- hexagonal molybdenum mononitride (101̄0) grown on tetragonal hafnium oxide (001): r²SCAN+rVV10 (remark: this method failed a lab check: work of separation) separation work 2.57 J/m²
- Fm-3m RbI(100) on R-3m B6O(01-12): r²SCAN+rVV10 separation work 0.611 J/m², shortest interatomic distance across the interface 2.38 Å, potential step due to the interface dipole -2.22 eV
- gold(111)–lanthanum oxyorthosilicate (1̄01) (X1 oxyorthosilicate structure) interface: r²SCAN+rVV10 (remark: this method failed a lab check: a work of adhesion's change between two substrates) ideal work of separation (W_sep) 0.720 J/m², work of adhesion Wad (at most 2γ_metal) 0.715 J/m², wetting angle θ 115 deg
- hcp lutetium(101̄0) grown on hexagonal tungsten carbide (101̄0): r²SCAN+rVV10 separation work 4.28 J/m², shortest interatomic distance across the interface 2.36 Å, ΔΦ (Lu relative to WC) -1.82 eV
- I4/mmm In(001) on F-43m YNiSb(110): r²SCAN+rVV10 (remark: this method failed a lab check: work of separation) separation work 1.42 J/m²
- rhombohedral boron(112̄0) grown on half-Heusler lithium zinc nitride (110): r²SCAN+rVV10 separation work 3.35 J/m², shortest interatomic distance across the interface 1.48 Å, potential step due to the interface dipole 1.12 eV
- rhombohedral strontium nitride bromide (101̄4) grown on tetragonal copper indium diselenide (110), coincidence cell 2: r²SCAN+rVV10 separation work 0.811 J/m², shortest interatomic distance across the interface 1.94 Å, potential step due to the interface dipole -2.33 eV
- trigonal Mg₄Ta₂O₉(0001) grown on cubic magnesium sulfide (100): r²SCAN+rVV10 separation work 0.651 J/m², shortest interatomic distance across the interface 2.09 Å, potential step due to the interface dipole -1.13 eV
- Fd-3m MgCu2(111) on R-3m Bi2Se3(0001): r²SCAN+rVV10 (remark: this method failed a lab check: work of separation) separation work 1.32 J/m²
- F-43m ZnTe(110) on P42/mnm MgH2(110): r²SCAN+rVV10 separation work 0.340 J/m², shortest interatomic distance across the interface 1.71 Å, potential step due to the interface dipole 0.678 eV
- monoclinic lanthanum disilicate (011) grown on scheelite-type CaZnF₄(001): r²SCAN+rVV10 separation work 1.28 J/m², shortest interatomic distance across the interface 2.26 Å, potential step due to the interface dipole -3.02 eV
- orthorhombic Na₂PtO₂(001) grown on orthorhombic Cs₂Se₃(010), coincidence cell 3: r²SCAN+rVV10 separation work 0.386 J/m², shortest interatomic distance across the interface 2.86 Å, potential step due to the interface dipole 0.490 eV
- orthorhombic nickel monosilicide (001) grown on tetragonal MgAs₄(100): r²SCAN+rVV10 (remark: this method failed a lab check: work of separation) separation work 1.24 J/m²
- hexagonal copper(I) iodide (112̄0) grown on cubic strontium selenide (100): r²SCAN+rVV10 separation work 0.364 J/m², shortest interatomic distance across the interface 2.29 Å, potential step due to the interface dipole 1.03 eV
- CaFe2O4-type strontium indate (100) grown on hexagonal boron nitride (0001): r²SCAN+rVV10 separation work 0.648 J/m², shortest interatomic distance across the interface 1.49 Å, potential step due to the interface dipole -1.06 eV
- Pm-3m Ca3SnO(110) on F-43m GaSb(110): r²SCAN+rVV10 separation work 0.975 J/m², shortest interatomic distance across the interface 2.56 Å, potential step due to the interface dipole -2.10 eV
- rhombohedral NaHoS₂(101̄4) grown on cubic zinc aluminate (110), coincidence cell 2: r²SCAN+rVV10 separation work 1.24 J/m², shortest interatomic distance across the interface 2.12 Å, potential step due to the interface dipole -0.868 eV
- fcc silver(111) grown on rhombohedral Ba₃Nb₂O₈(0001): r²SCAN+rVV10 (remark: this method failed a lab check: work of separation) separation work 0.379 J/m²
- rhombohedral antimony telluride (0001) grown on orthorhombic barium metasilicate (001): r²SCAN+rVV10 separation work 0.275 J/m², shortest interatomic distance across the interface 3.02 Å, potential step due to the interface dipole 0.353 eV
- Cmcm AgCuS(010) on I-42d CuInSe2(110): r²SCAN+rVV10 separation work 0.485 J/m², shortest interatomic distance across the interface 2.35 Å, potential step due to the interface dipole 0.399 eV
- F-43m GaP(110) on I41/amd HfSiO4(110): r²SCAN+rVV10 separation work 0.439 J/m², shortest interatomic distance across the interface 2.03 Å, potential step due to the interface dipole 0.841 eV
- Fm-3m Al(111) on I4/mcm Mo5Ge3(110): r²SCAN+rVV10 separation work 3.29 J/m², shortest interatomic distance across the interface 2.60 Å, ΔΦ (Al relative to Mo₅Ge₃) -0.386 eV
- rhombohedral gallium oxide (101̄1) grown on hexagonal magnesium telluride (101̄0): r²SCAN+rVV10 separation work 1.27 J/m², shortest interatomic distance across the interface 1.95 Å, potential step due to the interface dipole -0.619 eV
- cubic zirconia(110) grown on zinc-blende beryllium telluride (110): r²SCAN+rVV10 separation work 0.791 J/m², shortest interatomic distance across the interface 1.48 Å, potential step due to the interface dipole -0.882 eV